Calculations on Au2In2TeSe3 (P1) with DFT-PBEsol yield a ΔEf of -0.23 eV per atom.
Calculations on CdHg2TeSSe (P21) with WC (remark: doubtful: it includes the strain energy of another functional's geometry) yield a ΔEf of -0.32 eV per atom.
With DFT-HSE06, we obtain for Nb2O3 (C2/c) (remark: doubtful: it includes the strain energy of another functional's geometry) a ΔEf of -2.40 eV per atom.
With SOGGA, we obtain for Mg3HgO4 (P4/nmm) a ΔEf of -1.96 eV per atom.
Calculations on Re2S3Se (Pm) with DFT (LDA) yield a ΔEf of -0.47 eV per atom.
Calculations on CsAlSe2 (Ama2) with rev-vdW-DF2 yield a ΔEf of -1.19 eV per atom.
Calculations on Pd2GeSi (Fm-3m) with MS2 yield a ΔEf of -0.24 eV per atom.
Calculations on PbZn3Te4 (P-43m) with DFT-r2SCAN yield a ΔEf of -0.39 eV per atom.